DFT results

r²SCAN+rVV10 run on bare TiN(100) slab, H2 adsorbed on a full inhibitor layer of thiophene (bound by thiophene → C4H3S* + ½ H2; 3.9 per nm²), 1.78 nm² surface unit cell finished: adsorption-induced dipole moment per cell, positive if its positive end points away from the surface = 0.05 e Å, work function change upon adsorption = -0.06 eV, ZPE correction to E_ads = 0.13 eV, harmonic ΔS of adsorption at 250 °C and 1 bar = -109 J/(mol K)
r²SCAN+rVV10 run on α-cristobalite SiO2(101) at a coverage of 4.9 Cl nm⁻², MoCl5 adsorbed, 1.63 nm² surface unit cell finished: adsorption-induced dipole moment per cell, positive if its positive end points away from the surface = 0.19 e Å, ZPE correction to E_ads = 0.02 eV, harmonic ΔS of adsorption at 250 °C and 1 bar = -172 J/(mol K)
r²SCAN+rVV10 run on amorphous Si3N4 with surface densities of 4.3 NH2 and 4.3 NH per nm², bis(N,N'-diisopropylacetamidinato)manganese adsorbed, 2.33 nm² surface unit cell (remark: one patch of a glass that a learned potential made; the adsorbed molecule has a nearly broken bond; the slab has a lower form) finished: adsorption-induced dipole moment per cell, positive if its positive end points away from the surface = -0.40 e Å, ZPE correction to E_ads = 0.10 eV, harmonic ΔS of adsorption at 250 °C and 1 bar = -263 J/(mol K)
r²SCAN+rVV10 run on Si(100)-(2×1), with one H on each dimer atom, carrying the product of Ru(chd)(CO)3 → Ru(chd)(CO)2* + CO, H2 adsorbed, 1.18 nm² surface unit cell finished: adsorption-induced dipole moment per cell, positive if its positive end points away from the surface = -0.01 e Å, ZPE correction to E_ads = 0.04 eV, harmonic ΔS of adsorption at 250 °C and 1 bar = -65 J/(mol K)
r²SCAN+rVV10 run on bare (111) face of copper, H2O adsorbed on a full inhibitor layer of diethyl sulfide (bound by Et2S → C4H9S* + ½ H2; 2.7 per nm²), 1.48 nm² surface unit cell finished: adsorption-induced dipole moment per cell, positive if its positive end points away from the surface = -0.15 e Å, work function change upon adsorption = 0.18 eV, ZPE correction to E_ads = 0.06 eV, harmonic ΔS of adsorption at 250 °C and 1 bar = -128 J/(mol K)
r²SCAN+rVV10 run on bare Co(0001), dicarbonyl(cyclopentadienyl)cobalt adsorbed, 0.84 nm² cell finished: adsorption-induced dipole moment per cell, positive if its positive end points away from the surface = 0.45 e Å, work function change upon adsorption = -0.97 eV, ZPE correction to E_ads = -0.05 eV, harmonic ΔS of adsorption at 250 °C and 1 bar = -207 J/(mol K)
r²SCAN+rVV10 run on amorphous Ta2O5 with 4.7 OH/nm² after Ru(chd)(CO)3 → Ru(chd)(CO)2* + CO, H2 adsorbed, 1.27 nm² surface unit cell (remark: one patch of a glass that a learned potential made; the precursor's own reaction is doubtful; the slab has a lower form) finished: adsorption-induced dipole moment per cell, positive if its positive end points away from the surface = 0.01 e Å, ZPE correction to E_ads = 0.05 eV, harmonic ΔS of adsorption at 250 °C and 1 bar = -71 J/(mol K)
r²SCAN+rVV10 run on bare (110) face of tungsten, H2O adsorbed on a full inhibitor layer of aniline (bound by aniline → C6H6N* + ½ H2; 2.7 per nm²), 1.48 nm² surface unit cell finished: adsorption-induced dipole moment per cell, positive if its positive end points away from the surface = -0.08 e Å, work function change upon adsorption = 0.09 eV, ZPE correction to E_ads = 0.07 eV, harmonic ΔS of adsorption at 250 °C and 1 bar = -129 J/(mol K)
r²SCAN+rVV10 run on GaN(0001) fully covered by OH and H2O in a 3:1 ratio, one per top Ga site, MoF6 adsorbed, 1.05 nm² surface unit cell (remark: includes a surface proton's move; the polar slab has an unscreened field; the slab has a lower form) finished: adsorption-induced dipole moment per cell, positive if its positive end points away from the surface = -0.84 e Å, ZPE correction to E_ads = 0.04 eV, harmonic ΔS of adsorption at 250 °C and 1 bar = -211 J/(mol K)
r²SCAN+rVV10 run on amorphous Al2O3 with 7.2 OH per nm², H2 adsorbed on a full inhibitor layer of (dimethylamino)dimethyl(octyl)silane (bound by SiMe2(nOct)(NMe2) + H* → SiC10H23* + C2H7N; 2.7 per nm²), 1.11 nm² cell (remark: includes a surface proton's move; one patch of a glass that a learned potential made; the slab has a lower form) finished: adsorption-induced dipole moment per cell, positive if its positive end points away from the surface = -0.03 e Å, ZPE correction to E_ads = 0.10 eV, harmonic ΔS of adsorption at 250 °C and 1 bar = -96 J/(mol K)
r²SCAN+rVV10 run on bare NiAl(110) slab, butanethiol adsorbed, 0.92 nm² surface unit cell finished: adsorption-induced dipole moment per cell, positive if its positive end points away from the surface = 0.53 e Å, work function change upon adsorption = -1.03 eV, ZPE correction to E_ads = 0.03 eV, harmonic ΔS of adsorption at 250 °C and 1 bar = -182 J/(mol K)